Task: estimate the r2SCAN+rVV10 result for a film of tetragonal CuMnAs(001) on cubic AlP(100) (remark: this method failed a lab check: work of separation).
Answer: W_sep 2.45 J/m^2

Q: What does r2SCAN+rVV10 with HSE06 band edges give for P-421m AgYTe2(101) on F-43m InP(111)A, fit 3?
A: The valence band discontinuity ΔEv (positive if higher in AgYTe₂) is 0.534 eV and the conduction band discontinuity ΔEc (positive if higher in AgYTe₂) is 0.589 eV.

Task: estimate the HSE06 with r2SCAN's spin-orbit shift result for 1L-LaOBr/1L-PtSeTe.
Answer: computed band gap Eg of PtSeTe 1.13 eV and computed band gap Eg of LaOBr 5.54 eV

Task: estimate the r2SCAN+rVV10 result for a film of CsCl-type YbIn(110) on TiO₂(101) (I4₁/amd) (remark: this method failed a lab check: work of separation).
Answer: W_sep 1.92 J/m^2

Q: What does r2SCAN+rVV10 with HSE06 band edges give for the half-Heusler DyNiSb(110)/tetragonal SnO₂(110) interface (remark: 4f levels left out)?
A: The valence band discontinuity ΔEv (positive if higher in DyNiSb) is 3.28 eV and the conduction band discontinuity ΔEc (positive if higher in DyNiSb) is 0.862 eV.

Task: estimate the r2SCAN+rVV10 with HSE06 band edges result for Fm-3m LaP(100) on P42/mnm TiO2(100).
Answer: valence band discontinuity ΔEv (positive if higher in LaP) 3.24 eV and conduction band discontinuity ΔEc (positive if higher in LaP) -0.0555 eV

Task: estimate the r2SCAN+rVV10 result for P4/mmm NbRu(101) on Pm-3m RuAl(100).
Answer: W_sep 5.69 J/m^2, shortest distance across the interface 2.47 Å and ΔΦ (NbRu relative to RuAl) 0.136 eV

Task: estimate the r2SCAN+rVV10 result for a film of rhombohedral CrGeTe₃(0001) on hexagonal MoTe₂(0001).
Answer: W_sep 0.281 J/m^2, shortest distance across the interface 3.87 Å and interface dipole barrier 0.108 eV